DFT results

AM05 predicts that Pb2HfTiO6 [P4mm] (-0.75% biaxial strain in the (100) plane) has a directional harmonic mean hole mass ⟨1/m_h*⟩⁻¹ of 0.541 m₀. GGA-PBE gives rhombohedral YSc2Al2N5 [R3m] (+1.5% isotropic strain within the (10-10) plane) (remark: doubtful: the gap is so narrow that the bands may be inverted) a directional harmonic mean hole mass ⟨1/m_h*⟩⁻¹ of 0.408 m₀. GGA-PBEsol gives NaLiCl2 [P4/mmm] (remark: doubtful) a directional harmonic mean hole mass ⟨1/m_h*⟩⁻¹ of 1.176 m₀. GGA-PBE predicts that trigonal HgZnS2 [P3m1] has a directional harmonic mean hole mass ⟨1/m_h*⟩⁻¹ of 0.209 m₀. rev-vdW-DF2 gives orthorhombic Ge2SbSe2I3 [Cmcm] a directional harmonic mean hole mass ⟨1/m_h*⟩⁻¹ of 1.487 m₀. GGA-PBEsol predicts that trigonal MgCdZnO3 [P3m1] (-2% isotropic strain within the (11-20) plane) (remark: doubtful) has a directional harmonic mean hole mass ⟨1/m_h*⟩⁻¹ of 1.086 m₀. r²SCAN predicts that MgCd3S2Se2 [Cm] (-3% biaxial strain in the (001) plane) has a directional harmonic mean hole mass ⟨1/m_h*⟩⁻¹ of 0.348 m₀. GGA-PBE gives hexagonal InAlO3 [P6_3/mmc] ((10-10) in-plane biaxial strain of +2%, no out-of-plane cell relaxation) (remark: doubtful) a directional harmonic mean hole mass ⟨1/m_h*⟩⁻¹ of 1.528 m₀. r²SCAN gives tetragonal CsPbI3 a directional harmonic mean hole mass ⟨1/m_h*⟩⁻¹ of 0.227 m₀. rev-vdW-DF2 predicts that orthorhombic PbSnSSe [Amm2] has a directional harmonic mean hole mass ⟨1/m_h*⟩⁻¹ of 0.143 m₀. SCAN gives HfZrTi2O8 [Amm2] (remark: doubtful) a directional harmonic mean hole mass ⟨1/m_h*⟩⁻¹ of 1.234 m₀. GGA-PBE predicts that Pb2ScNbO6 [Amm2] has a directional harmonic mean hole mass ⟨1/m_h*⟩⁻¹ of 0.541 m₀.